First-principles data

H-terminated Si(111) (one H per surface Si atom), etch step (*Si)GeF3 + H2O(g) → *SiH + GeF3(OH)(g) (H2O breaking the last Ge-Si back bond), simulation cell of 1.15 nm² by rev-vdW-DF2//r²SCAN+rVV10 (remark: not checked against measurements) → adsorption energy ΔE_ads of the unreacted species (more negative = more strongly bound) -0.28 eV, reaction energy from separated reactants to separated products 0.62 eV, energy of the adsorbed products relative to the separated reactants 0.37 eV, desorption energy E_des of the volatile product 0.25 eV
low-cristobalite SiO2(101) with 4.9 single silanol groups per square nanometre, reaction O-Hf(C5H5)(NMe2)2* + H2O → O-Hf(NMe2)2(OH)* + CpH (co-reactant's ligand exchange; following O-H* + HfCp(NMe2)3 → O-Hf(C5H5)(NMe2)2* + HNMe2; the grafted Hf is bonded to one O of the surface), A = 1.63 nm² per surface cell by r²SCAN+rVV10 (remark: not checked against measurements) → E_ads of the unreacted molecule (negative = bound) -0.79 eV, reaction energy from separated reactants to separated products 0.20 eV, reaction energy from separated reactants to separated products, best site found 0.14 eV, reaction energy ΔE, separated reactants → adsorbed products (before desorption) -0.29 eV, desorption energy E_des (gaseous product) 0.49 eV